Calculated properties

r2SCAN+rVV10 gives Cs2MoO2S2 (P2_1/c, no. 14) an average Bader charge of Cs of 0.85 e, an average Bader charge of Mo of 2.19 e, an average Bader charge of O of -1.01 e and an average Bader charge of S of -0.94 e.
r2SCAN+rVV10 gives CuBr-IV (P4/nmm, no. 129) an average Bader charge of Cu of 0.48 e and an average Bader charge of Br of -0.48 e.